When the initial uptake of dicarbonyl(methylcyclopentadienyl)(nitrosyl)molybdenum after the inhibitor bis(dimethylamino)dimethylsilane (100 Pa; a layer with a one-molecule gap in each cell wherever it stays) on pristine W(110) compared with an amorphous Si3N4 surface carrying 4.3 NH2 and 4.3 NH groups per nm² (precursor gas at 10 Pa) is calculated with transition-state theory on optB88-vdW//r2SCAN+rVV10 (no better than guessing on published processes) (remark: r2SCAN+rVV10 missed its lab check on sticking probabilities; first steps on ideal surfaces, not a film's selectivity; one patch of a glass that a learned potential made; the slab has a lower form; this approach missed its lab check on selectivity; uptake on W(110) may be too high), the log10 of the W(110)/Si3N4 uptake rate ratio at 150 °C is 9.8, the log10 of the W(110)/Si3N4 uptake rate ratio at 250 °C is 9.0 and the log10 of the W(110)/Si3N4 uptake rate ratio at 350 °C is 8.4.
We ran LAK on r2SCAN geometries on an O atom (bonded to 2 In and 1 Ga at 1.87 to 2.17 Å) (the higher in coupling of 2 such) in amorphous multicomponent oxide with In, Ga and Zn cations in a mole ratio of 2:1:1 (defect-free, melt-quenched sample 7) (remark: such values missed their lab check; a learned potential made the glass) and found that its nuclear quadrupole coupling constant C_Q of ¹⁷O is 4.86 MHz.
When HCN* decomposition to CH* + N* on the Si termination of C49-TiSi2(021) in the a < c < b cell setting is calculated with harmonic transition-state theory on r2SCAN+rVV10//rev-vdW-DF2 (remark: the same calculation in rev-vdW-DF2 missed its lab check on barriers), the log10 k_fwd (s⁻¹) at 200 °C is 5.9, the log10 k_fwd (s⁻¹) at 300 °C is 7.2, the log10 k_fwd (s⁻¹) at 400 °C is 8.1, the log10 of the backward rate constant in site⁻¹ s⁻¹ at 300 °C and unit coverages is -5.4 and the log10 of the fraction of gas-phase collisions with the surface that lead to reaction at 300 °C is 0.0.
When polar orthorhombic (Pca21) HfO2 ((101) film biaxially strained by -1%, P reversal in 32 f.u., lowest path found, path unconstrained) is calculated with HSE06 on r2SCAN+rVV10 geometries (remark: not checked against measurements), the polarization reversal barrier is 65.6 meV per formula unit.
When Cr on the Ga site (CrGa) in ZnGaInO4 (P2/m, no. 10) (ordered Ga/Zn rows, net charge 0, S = 3/2 spin state, roughly Cs-symmetric) is calculated with DD-PBE0 on HSE06 geometries, the integrated spin density summed over all Cr sites is 2.81 electrons, the integrated spin density summed over all Ga sites is 0.02 electrons, the integrated spin density summed over all In sites is 0.01 electrons, the integrated spin density summed over all O sites is 0.15 electrons and the integrated spin density summed over all Zn sites is 0.01 electrons.
When ZrO2 in the monoclinic P21/c phase (coherent with the (101) plane of the polar phase at +3% biaxial strain, in its own most stable orientation) is calculated with LDA (remark: not checked against measurements), the shortest axis of the pseudocubic unit cell is 4.986 angstrom, the intermediate pseudo-cubic cell parameter is 5.086 angstrom and the longest cell edge in the pseudocubic setting is 5.167 angstrom.
We ran B2GP-PLYP-D3(BJ)//ωB97X-D3(BJ) on dissociative ionization of gaseous GaF3(CO) by electron impact to give GaF3 + CO⁺ + 2 e⁻ (remark: not checked against measurements) and found that its thermochemical threshold E_th(0 K) is 14.56 eV.
When the coherent Ir(111)/Ru(0001) interface doped with F (one solute atom per 0.77 nm², with Ru strained 0.5% and 0.5% to fit a 1:1 surface-cell match at 0° rotation) is calculated with r2SCAN (remark: not checked against measurements; an idealized interface, with no sites tried inside the Ru; the conductor would break within itself first), the ΔE_seg (free surface) for a solute moving from a bulk Ir substitutional site onto the Ir fracture surface, negative if bound is -4.34 eV.
When GeH4 on dehydrated amorphous SiO2 with strained, exposed Si and 1.4 free OH/nm² (0.69 intact molecules per nm²) is calculated with r2SCAN+rVV10 (remark: this method missed its lab check; one small patch, and a learned potential made the glass; the surface is metastable, as it has a lower form), the ΔE_ads (negative means binding) is -0.31 eV.
When MoN(CO)* dissociation to MoN* + CO* on β-Mo2N(001) (Mo/N termination) is calculated with RPBE//rev-vdW-DF2 (remark: the saddle is mainly another motion than the bond's breaking; the top lies below the separated reactants or products), the intrinsic activation energy of the surface step, from the adsorbed reactant is 0.24 eV.
We ran scalar-relativistic r2SCAN on the Ir–Hg pair (neutral atoms, isolated) (lowest potential curve found, separated-atom asymptote set to zero) (remark: not checked against measurements; lacks spin-orbit coupling, which matters here) and found that its interatomic potential at 1.2 Å is 143.3 eV, its interatomic potential at 1.3 Å is 93.18 eV, its interatomic potential at 1.4 Å is 60.58 eV, its interatomic potential at 1.5 Å is 39.37 eV, its interatomic potential at 1.6 Å is 25.52 eV and its interatomic potential at 1.8 Å is 10.17 eV.
When Al interstitial migration in Si2N2O (Cmc2_1, no. 36) (path: the lowest for long-range travel along one line, charge +1) is calculated with PBEsol (remark: not checked against measurements), the migration barrier is 0.51 eV, the activation volume for migration (positive when the barrier increases with pressure) is -0.4 Å3, the dE_m/dε for in-plane biaxial strain, (001) plane (ε > 0 in tension) is -43 meV/% and the strain derivative of the migration barrier for uniaxial stress along [100] (tensile strain positive) is 7 meV/%.
When an O atom (bonded to 2 In and 2 Ga; 3.17 Å from the defect) at an O vacancy holding two H (charge +2; as one H on metal and a hydroxyl; the missing O was bonded to 4 In; nearest metals In at 2.1 Å, In at 2.2 Å, In at 2.3 Å, In at 2.6 Å and In at 3.6 Å) in amorphous indium gallium oxide with an atomic In:Ga ratio of 2:1 is calculated with HSE06 on r2SCAN geometries (remark: such values missed their lab check; a learned potential made the glass), the nuclear quadrupole coupling constant C_Q of ¹⁷O is -1.97 MHz.
When Ru diffusion via vacancies in MoC (P-6m2, no. 187) (substitutional on the Mo site, paired with V_Mo) is calculated with HSE06 on r2SCAN geometries (remark: not checked against measurements; a hybrid on so coarse a k-mesh is unreliable in a metal; activation energies built on it missed their lab check), the energy barrier for migration parallel to [001] is 3.41 eV.
We ran PBE0-D3(BJ)/SMD//B3LYP-D4 on H2PO4⁻-assisted hydrolysis of the Si–O bond in SiF3-OSi(OH)3 (SiO2 cluster model) in aqueous solution (3 additional explicit water molecules, 1 M etchant, associative mechanism) (remark: this method missed its lab check; the vibrations don't confirm a saddle) and found that its ΔG_TS1 relative to the sum of the isolated reactants (Si–O bond making, T = 25 °C) is 6.6 kJ mol⁻¹.
We ran ωB97M-V/SMD//B3LYP-D4 on the third transition state in the aqueous cleavage of the Si-O bond of Si(OH)-O at a bridgehead of the cage Si(OSiH2O)3SiH (a cluster model of SiO2) by acid hydrolysis with H3O⁺ (3 further explicit waters, etchant at 1 mol/L, associative path; at this point: Si-O breaks and H transfer) and found that its WBI(Si–O_leaving) is 0.33, its intrinsic atomic orbital (IAO) charge on the Si center is 1.90 e and its q_IAO(leaving O) is -0.84 e.